Calculated properties

Al5NiRu4 (C2/m, No. 12), at the lattice parameters of Ru4NiSi5 by r2SCAN meta-GGA => bulk elastic modulus 275 GPa
SnCr7 (Pm-3, No. 200) by r²SCAN+rVV10 => density of states N(E) averaged over approximately EF ± 0.2 eV 0.957 states/eV per atom
RhIrCr2Zr4 (P4/mmm, No. 123), at the lattice parameters of Nb4Cr2IrRh by r2SCAN meta-GGA => computed band-gap energy 0.00 eV
WLi2NaF6 (R-3, No. 148) by r2SCAN meta-GGA (remark: doubtful: a missing or small moment may come from starting with too little spin, or none) => average volume per atom 11.9 A^3/atom